Relaxed structures from a DFT study of Fe on Ge's site at the perfect screw dislocation in Ge (Fd-3m)

They can include metastable forms and reference structures, such as a clean host or a free molecule. Learned potentials proposed many of the starting structures, and made any amorphous part.

The defect in the dipole's cell (FeGe575, charge -2, net moment 2 μB), relaxed in r2SCAN:
576
Lattice="21.2816 -19.7002 2.0054 20.7081 19.7002 -2.014 0 0 16.0607" pbc="T T T"
Ge 30.179 10.252 -1.003
Ge 27.847 9.468 -0.778
Ge 13.869 6.906 -0.665
Ge 13.87 9.366 -0.733
Ge 25.54 6.186 -0.572
Ge 16.188 10.212 -0.586
Ge 23.181 10.285 -0.57
Ge 25.488 13.59 -0.607
Ge 18.562 6.139 -0.492
Ge 20.878 6.982 -0.484
Ge 20.862 9.443 -0.525
Ge 16.179 12.674 -0.549
Ge 23.166 12.747 -0.513
Ge 18.495 13.513 -0.47
Ge 18.599 3.681 -0.347
Ge 18.461 15.973 -0.328
Ge 20.768 16.825 -0.305
Ge 14.198 -0.472 0.049
Ge 16.46 0.38 -0.036
Ge 40.765 0.405 0.014
Ge 20.685 19.281 -0.045
Ge 28.349 -0.291 0.077
Ge 5.826 0.471 0.091
Ge 33.322 0.346 0.209
Fe 30.66 0.479 0.328
Ge 25.816 -3.634 0.406
Ge 14.122 -2.936 0.372
Ge 5.709 2.92 0.376
Ge 36.023 3.634 0.427
Ge 28.14 -2.758 0.588
Ge 33.697 2.799 0.591
Ge 8.045 3.669 0.63
Ge 11.83 -6.293 0.748
Ge 11.841 -3.873 0.669
Ge 8.046 6.149 0.73
Ge 30.462 -6.958 0.861
Ge 31.356 6.96 0.871
Ge 10.361 9.424 1.002
Ge 31.361 9.421 0.951
Ge 9.476 -6.988 1.085
Ge 10.362 6.955 1.085
Ge 32.767 -6.108 1.195
Ge 29.046 3.755 1.178
Ge 29.019 6.196 1.181
Ge 12.694 10.214 1.219
Ge 32.752 -3.608 1.287
Ge 26.684 10.287 1.278
Ge 26.675 12.756 1.347
Ge 7.061 -2.775 1.442
Ge 12.758 2.798 1.402
Ge 15.057 6.105 1.39
Ge 24.371 7.007 1.446
Ge 17.364 9.404 1.438
Ge 24.356 9.468 1.419
Ge 15.003 13.506 1.441
Ge 15.078 3.644 1.545
Ge 22.054 6.167 1.531
Ge 17.377 6.944 1.487
Ge 19.682 10.245 1.482
Ge 19.665 12.705 1.53
Ge 21.98 13.548 1.52
Ge 4.745 -3.642 1.567
Ge 35.091 -2.875 1.585
Ge 26.751 2.902 1.561
Ge 10.756 -0.565 1.677
Ge 19.777 2.86 1.695
Ge 22.086 3.706 1.665
Ge 21.941 16.006 1.669
Ge 34.93 -0.418 1.931
Ge 26.776 0.432 1.854
Ge 17.56 -0.451 2.031
Ge 24.484 -0.392 1.963
Ge 2.267 0.438 1.995
Ge 12.976 0.37 1.964
Ge 19.864 0.405 1.973
Ge 37.268 0.39 2.022
Ge 6.966 -0.342 2.12
Ge 20.018 -16.839 2.286
Ge 22.328 -15.986 2.303
Ge 22.264 -3.69 2.296
Ge 17.608 -2.908 2.273
Ge 24.574 -2.84 2.335
Ge 22.314 -13.527 2.436
Ge 19.967 -6.995 2.436
Ge 22.282 -6.149 2.445
Ge 15.298 -3.752 2.381
Ge 37.24 2.841 2.369
Ge 4.535 3.738 2.39
Ge 17.647 -12.761 2.485
Ge 24.63 -12.685 2.51
Ge 17.651 -10.299 2.53
Ge 24.636 -10.224 2.542
Ge 19.969 -9.456 2.484
Ge 15.306 -6.209 2.522
Ge 15.326 -13.599 2.58
Ge 26.968 -6.918 2.616
Ge 10.627 -2.891 2.615
Ge 12.986 -9.496 2.737
Ge 26.953 -9.377 2.682
Ge 12.993 -7.045 2.743
Ge 29.339 -3.656 2.694
Ge 32.51 3.664 2.686
Ge 29.306 -6.124 2.818
Ge 30.18 0.497 2.829
Ge 9.199 3.004 2.764
Ge 32.533 6.123 2.822
Ge 30.178 10.262 3.014
Ge 9.098 0.594 3.05
Ge 33.969 -7.025 3.206
Ge 8.301 -6.129 3.164
Ge 30.18 2.92 3.161
Ge 11.551 6.113 3.164
Ge 27.864 6.992 3.245
Ge 8.315 -3.655 3.285
Ge 11.554 3.642 3.311
Ge 13.865 9.4 3.279
Ge 27.852 9.459 3.256
Ge 31.634 -2.846 3.358
Ge 25.539 6.188 3.446
Ge 13.876 6.933 3.351
Ge 16.189 10.222 3.426
Ge 23.176 10.277 3.442
Ge 25.482 13.578 3.396
Ge 18.554 6.132 3.52
Ge 20.872 6.976 3.527
Ge 20.857 9.437 3.487
Ge 16.174 12.683 3.46
Ge 23.162 12.738 3.499
Ge 18.491 13.521 3.546
Ge 36.261 -3.73 3.585
Ge 3.537 -2.837 3.637
Ge 16.274 2.818 3.612
Ge 25.568 3.727 3.56
Ge 38.574 -2.9 3.703
Ge 23.26 2.891 3.692
Ge 18.587 3.671 3.662
Ge 18.459 15.982 3.69
Ge 20.766 16.828 3.716
Ge 28.041 -0.325 3.87
Ge 3.365 -0.393 3.991
Ge 21.045 -0.417 4.002
Ge 38.511 -0.442 3.965
Ge 16.323 0.371 3.983
Ge 23.341 0.434 3.953
Ge 40.816 0.404 4.011
Ge 20.681 19.282 4.006
Ge 14.001 -0.489 4.098
Ge 33.958 0.37 4.096
Ge 5.626 0.457 4.071
Ge 23.509 -16.808 4.281
Ge 18.847 -16.022 4.331
Ge 18.779 -3.726 4.298
Ge 21.088 -2.873 4.269
Ge 18.798 -6.185 4.437
Ge 25.765 -3.638 4.413
Ge 14.119 -2.937 4.386
Ge 31.728 -0.532 4.388
Ge 5.706 2.92 4.393
Ge 36.051 3.649 4.444
Ge 18.83 -13.562 4.468
Ge 25.804 -13.504 4.52
Ge 21.146 -12.718 4.455
Ge 21.144 -10.257 4.494
Ge 23.463 -9.415 4.534
Ge 16.483 -7.025 4.517
Ge 23.462 -6.952 4.479
Ge 28.077 -2.766 4.529
Ge 14.156 -12.781 4.635
Ge 16.48 -9.485 4.554
Ge 25.781 -6.105 4.575
Ge 11.784 -3.686 4.644
Ge 33.731 2.808 4.583
Ge 28.127 -12.689 4.693
Ge 14.165 -10.327 4.697
Ge 28.132 -10.231 4.705
Ge 11.783 -6.165 4.749
Ge 7.987 3.856 4.685
Ge 8 6.275 4.761
Ge 30.474 -6.992 4.887
Ge 31.351 6.96 4.889
Ge 30.462 -9.451 4.963
Ge 10.367 9.419 5.021
Ge 31.355 9.423 4.966
Ge 9.468 -6.97 5.111
Ge 10.357 6.961 5.096
Ge 32.826 -6.291 5.217
Ge 29.039 6.141 5.22
Ge 32.836 -3.868 5.282
Ge 29.048 3.661 5.281
Ge 12.7 10.196 5.268
Ge 26.666 10.306 5.285
Ge 7.069 -2.816 5.425
Ge 12.768 2.759 5.449
Ge 15.055 6.09 5.402
Ge 24.35 9.467 5.434
Ge 26.659 12.765 5.363
Ge 22.045 6.168 5.543
Ge 17.375 6.939 5.504
Ge 24.361 7.006 5.458
Ge 17.362 9.404 5.452
Ge 19.683 10.245 5.496
Ge 19.665 12.708 5.544
Ge 15.014 13.486 5.472
Ge 21.984 13.551 5.534
Ge 4.748 -3.661 5.57
Ge 35.107 -2.927 5.615
Ge 26.721 2.912 5.586
Ge 15.088 3.622 5.564
Ge 9.065 0.547 5.694
Ge 19.768 2.859 5.705
Ge 22.077 3.708 5.674
Ge 21.946 16.013 5.686
Ge 26.84 0.458 5.867
Ge 17.557 -0.454 5.994
Ge 35.175 -0.467 6.002
Ge 6.844 -0.389 5.988
Ge 24.524 -0.387 5.989
Ge 19.846 0.403 5.955
Ge 37.432 0.379 6.049
Ge 12.862 0.326 6.127
Ge 2.274 0.436 6.067
Ge 20.035 -16.84 6.295
Ge 22.343 -15.994 6.315
Ge 22.258 -3.686 6.316
Ge 17.598 -2.908 6.279
Ge 22.324 -13.534 6.449
Ge 15.292 -3.757 6.399
Ge 24.569 -2.835 6.36
Ge 37.265 2.826 6.376
Ge 4.534 3.737 6.403
Ge 17.654 -12.752 6.501
Ge 24.639 -12.693 6.526
Ge 17.652 -10.292 6.547
Ge 19.97 -9.451 6.502
Ge 19.966 -6.992 6.456
Ge 15.305 -6.215 6.529
Ge 22.282 -6.147 6.462
Ge 15.335 -13.59 6.604
Ge 24.634 -10.234 6.557
Ge 26.954 -6.954 6.621
Ge 9.198 2.871 6.631
Ge 12.978 -9.492 6.722
Ge 26.96 -9.42 6.69
Ge 12.982 -7.032 6.706
Ge 29.269 -3.668 6.661
Ge 32.504 3.636 6.713
Ge 29.277 -6.138 6.815
Ge 10.629 -3.019 6.779
Ge 32.52 6.112 6.833
Ge 31.723 -0.625 6.982
Ge 30.174 10.258 7.028
Ge 10.729 -0.61 7.063
Ge 8.279 -6.126 7.188
Ge 31.622 -3.04 7.211
Ge 11.53 6.102 7.174
Ge 27.842 7.027 7.231
Ge 27.84 9.478 7.248
Ge 33.984 -7.053 7.278
Ge 8.276 -3.656 7.335
Ge 30.179 2.886 7.326
Ge 11.513 3.63 7.296
Ge 13.876 9.35 7.296
Ge 13.872 6.894 7.364
Ge 16.188 10.208 7.447
Ge 25.486 13.59 7.421
Ge 18.563 6.138 7.537
Ge 25.53 6.192 7.458
Ge 20.879 6.98 7.546
Ge 20.861 9.441 7.505
Ge 23.18 10.283 7.46
Ge 16.179 12.672 7.488
Ge 23.165 12.746 7.517
Ge 36.275 -3.755 7.613
Ge 3.553 -2.84 7.645
Ge 16.293 2.827 7.64
Ge 25.55 3.734 7.591
Ge 18.493 13.513 7.567
Ge 38.577 -2.907 7.733
Ge 23.241 2.893 7.705
Ge 18.601 3.679 7.684
Ge 18.456 15.973 7.716
Ge 20.762 16.825 7.735
Ge 23.294 0.435 7.946
Ge 38.521 -0.455 8.042
Ge 3.492 -0.393 8.026
Ge 20.995 -0.418 8.005
Ge 27.83 -0.392 8.008
Ge 33.83 0.313 7.955
Ge 16.468 0.381 7.995
Ge 20.666 19.278 8.022
Ge 14.204 -0.472 8.079
Ge 40.8 0.404 8.058
Ge 5.818 0.468 8.127
Ge 23.507 -16.806 8.309
Ge 18.862 -16.02 8.341
Ge 18.766 -3.723 8.311
Ge 21.073 -2.874 8.285
Ge 30.034 0.567 8.261
Ge 25.752 -3.664 8.43
Ge 14.124 -2.935 8.403
Ge 5.705 2.917 8.409
Ge 36.061 3.624 8.444
Ge 18.837 -13.562 8.479
Ge 25.807 -13.505 8.546
Ge 21.151 -12.72 8.465
Ge 21.144 -10.262 8.507
Ge 23.461 -9.421 8.548
Ge 16.471 -7.027 8.535
Ge 23.455 -6.961 8.495
Ge 18.786 -6.183 8.452
Ge 16.474 -9.487 8.571
Ge 25.773 -6.127 8.585
Ge 28.067 -2.821 8.569
Ge 33.745 2.761 8.571
Ge 14.144 -12.773 8.651
Ge 14.146 -10.304 8.709
Ge 11.842 -3.872 8.699
Ge 8.041 3.664 8.661
Ge 28.121 -12.671 8.76
Ge 28.125 -10.219 8.751
Ge 11.83 -6.291 8.779
Ge 8.043 6.142 8.761
Ge 30.461 -6.983 8.891
Ge 31.354 6.971 8.911
Ge 30.463 -9.448 8.975
Ge 10.358 9.409 9.035
Ge 31.361 9.434 8.982
Ge 9.474 -6.982 9.116
Ge 10.359 6.944 9.117
Ge 32.789 -6.212 9.234
Ge 28.999 6.278 9.228
Ge 32.79 -3.75 9.303
Ge 28.998 3.858 9.293
Ge 12.7 10.172 9.257
Ge 26.681 10.293 9.308
Ge 12.759 2.797 9.433
Ge 15.057 6.105 9.425
Ge 24.355 9.469 9.45
Ge 26.674 12.761 9.375
Ge 7.059 -2.774 9.473
Ge 17.378 6.941 9.519
Ge 24.371 7.008 9.482
Ge 17.364 9.401 9.47
Ge 19.682 10.243 9.514
Ge 14.999 13.49 9.486
Ge 4.743 -3.642 9.597
Ge 35.097 -2.939 9.626
Ge 26.718 2.923 9.604
Ge 15.079 3.643 9.578
Ge 22.054 6.166 9.564
Ge 19.665 12.703 9.564
Ge 21.98 13.547 9.552
Ge 10.757 -0.564 9.705
Ge 19.779 2.859 9.73
Ge 22.088 3.705 9.707
Ge 21.939 16.005 9.705
Ge 26.639 0.458 9.94
Ge 34.969 -0.491 9.982
Ge 24.384 -0.393 10.021
Ge 2.252 0.433 10.045
Ge 12.979 0.37 9.994
Ge 19.873 0.405 10.02
Ge 17.566 -0.449 10.07
Ge 37.282 0.369 10.055
Ge 6.965 -0.341 10.153
Ge 20.03 -16.84 10.317
Ge 22.336 -15.987 10.335
Ge 22.247 -3.695 10.33
Ge 17.609 -2.907 10.309
Ge 15.299 -3.751 10.413
Ge 24.551 -2.841 10.371
Ge 37.242 2.823 10.403
Ge 4.53 3.734 10.424
Ge 22.316 -13.528 10.467
Ge 17.652 -12.765 10.512
Ge 24.631 -12.69 10.541
Ge 19.967 -9.459 10.514
Ge 19.96 -6.999 10.468
Ge 22.274 -6.154 10.476
Ge 15.331 -13.606 10.606
Ge 17.649 -10.302 10.56
Ge 24.631 -10.23 10.573
Ge 26.95 -6.932 10.643
Ge 15.307 -6.208 10.554
Ge 10.627 -2.889 10.645
Ge 26.947 -9.389 10.711
Ge 29.285 -3.673 10.702
Ge 32.55 3.642 10.698
Ge 12.987 -9.493 10.769
Ge 12.993 -7.042 10.773
Ge 29.284 -6.142 10.832
Ge 30.058 0.617 10.831
Ge 9.199 3.004 10.795
Ge 32.546 6.113 10.841
Ge 30.18 10.272 11.047
Ge 9.099 0.595 11.08
Ge 33.982 -7.08 11.249
Ge 8.3 -6.125 11.194
Ge 30.2 3.015 11.22
Ge 11.551 6.111 11.198
Ge 8.315 -3.651 11.315
Ge 31.619 -2.979 11.291
Ge 11.554 3.64 11.343
Ge 27.859 7.025 11.305
Ge 13.865 9.395 11.325
Ge 27.849 9.483 11.293
Ge 13.876 6.929 11.391
Ge 25.484 13.577 11.427
Ge 25.54 6.195 11.486
Ge 20.858 9.435 11.518
Ge 16.19 10.215 11.461
Ge 23.177 10.277 11.474
Ge 16.174 12.675 11.5
Ge 23.164 12.737 11.529
Ge 36.245 -3.747 11.648
Ge 16.274 2.819 11.646
Ge 25.577 3.736 11.627
Ge 18.555 6.131 11.552
Ge 20.873 6.975 11.56
Ge 18.489 13.52 11.58
Ge 38.553 -2.906 11.748
Ge 3.536 -2.838 11.669
Ge 23.269 2.893 11.737
Ge 18.588 3.67 11.696
Ge 18.451 15.981 11.728
Ge 20.759 16.828 11.749
Ge 27.985 -0.31 11.9
Ge 3.367 -0.394 12.029
Ge 16.325 0.373 12.019
Ge 23.353 0.441 12.049
Ge 20.666 19.281 12.041
Ge 31.7 -0.638 12.061
Ge 14.002 -0.487 12.129
Ge 38.413 -0.455 12.065
Ge 21.055 -0.412 12.064
Ge 33.917 0.355 12.123
Ge 40.746 0.393 12.076
Ge 5.628 0.458 12.105
Ge 23.503 -16.812 12.319
Ge 18.784 -3.724 12.334
Ge 21.094 -2.87 12.313
Ge 18.848 -16.03 12.36
Ge 25.757 -3.632 12.444
Ge 14.12 -2.935 12.418
Ge 5.706 2.921 12.426
Ge 18.829 -13.568 12.498
Ge 21.145 -12.722 12.485
Ge 21.142 -10.259 12.525
Ge 16.485 -7.024 12.549
Ge 23.459 -6.952 12.51
Ge 18.801 -6.184 12.471
Ge 36.048 3.638 12.471
Ge 25.799 -13.509 12.553
Ge 16.483 -9.485 12.585
Ge 23.461 -9.416 12.565
Ge 25.777 -6.104 12.603
Ge 28.07 -2.764 12.56
Ge 33.727 2.808 12.63
Ge 14.165 -12.784 12.662
Ge 28.122 -12.696 12.724
Ge 14.168 -10.327 12.726
Ge 28.123 -10.24 12.736
Ge 11.784 -3.683 12.675
Ge 7.988 3.857 12.717
Ge 11.785 -6.161 12.78
Ge 8 6.277 12.793
Ge 30.454 -7.003 12.91
Ge 31.37 6.964 12.919
Ge 30.452 -9.46 12.988
Ge 31.364 9.426 12.989
Ge 9.469 -6.963 13.14
Ge 10.357 6.966 13.127
Ge 10.363 9.427 13.052
Ge 32.809 -6.327 13.229
Ge 32.811 -3.916 13.279
Ge 29.058 6.153 13.252
Ge 12.69 10.218 13.304
Ge 26.668 10.31 13.327
Ge 29.115 3.685 13.385
Ge 15.055 6.09 13.438
Ge 26.66 12.767 13.398
Ge 7.071 -2.816 13.454
Ge 12.768 2.759 13.48
Ge 17.375 6.937 13.535
Ge 24.363 7.009 13.497
Ge 17.364 9.401 13.484
Ge 24.351 9.469 13.466
Ge 19.684 10.243 13.526
Ge 15.006 13.494 13.501
Ge 4.751 -3.662 13.599
Ge 26.779 2.914 13.628
Ge 15.087 3.622 13.597
Ge 22.047 6.17 13.577
Ge 19.669 12.705 13.573
Ge 21.987 13.55 13.563
Ge 35.046 -2.921 13.656
Ge 9.069 0.548 13.723
Ge 19.771 2.861 13.739
Ge 22.08 3.711 13.714
Ge 21.95 16.012 13.712
Ge 17.557 -0.453 14.031
Ge 6.851 -0.388 14.017
Ge 19.844 0.405 14.002
Ge 27.012 0.48 14.038
Ge 24.64 -0.358 14.065
Ge 37.204 0.342 14.144
Ge 2.265 0.435 14.097
Ge 34.851 -0.483 14.207
Ge 12.86 0.326 14.157
Ge 20.013 -16.849 14.337
Ge 22.327 -16.003 14.349
Ge 17.601 -2.907 14.313
Ge 15.294 -3.755 14.431
Ge 22.285 -3.673 14.353
Ge 24.602 -2.813 14.41
Ge 37.216 2.807 14.429
Ge 4.532 3.739 14.434
Ge 22.314 -13.541 14.482
Ge 17.653 -12.755 14.529
Ge 19.973 -9.448 14.533
Ge 19.975 -6.986 14.488
Ge 22.293 -6.137 14.496
Ge 31.132 -0.699 14.498
Ge 15.336 -13.596 14.633
Ge 24.631 -12.698 14.558
Ge 17.655 -10.292 14.578
Ge 24.628 -10.239 14.588
Ge 15.309 -6.212 14.56
Ge 26.953 -9.426 14.72
Ge 12.986 -7.029 14.735
Ge 26.943 -6.962 14.65
Ge 29.242 -3.685 14.707
Ge 9.201 2.872 14.661
Ge 32.502 3.665 14.742
Ge 12.985 -9.487 14.753
Ge 29.262 -6.149 14.839
Ge 10.629 -3.019 14.809
Ge 32.55 6.125 14.858
Ge 10.728 -0.61 15.094
Ge 8.28 -6.125 15.221
Ge 31.6 -3.006 15.155
Ge 11.531 6.107 15.204
Ge 33.966 -7.022 15.318
Ge 30.27 2.656 15.297
Ge 11.514 3.633 15.326
Ge 27.857 7.015 15.271
Ge 8.276 -3.656 15.364
Ge 36.249 -3.747 15.641
Ge 25.57 3.729 15.62
Ge 3.558 -2.841 15.673
Ge 16.292 2.825 15.67
Ge 23.259 2.893 15.735
Ge 38.556 -2.903 15.763
Ge 3.503 -0.392 16.046
Ge 21.023 -0.414 16.037
Ge 23.333 0.436 15.983
Ge 38.469 -0.448 16.061
Ge 23.503 -16.806 16.341
Ge 18.777 -3.717 16.341
Ge 21.086 -2.868 16.316
Ge 18.826 -16.039 16.377
Ge 18.821 -13.574 16.513
Ge 21.139 -12.726 16.497
Ge 21.144 -10.263 16.538
Ge 23.471 -6.951 16.527
Ge 18.794 -6.176 16.482
Ge 25.807 -13.502 16.577
Ge 16.483 -9.476 16.6
Ge 23.463 -9.415 16.579
Ge 16.48 -7.019 16.565
Ge 25.794 -6.105 16.618
Ge 14.159 -12.754 16.678
Ge 14.159 -10.291 16.739
Ge 28.122 -12.664 16.791
Ge 28.129 -10.209 16.783
Ge 30.466 -9.428 17.005
